DFT results

IrAgCs₂Cl₆(110) surface (Fm-3m), slab thickness = 7.1 Å / optB88-vdW / electron affinity (EA): 4.88 eV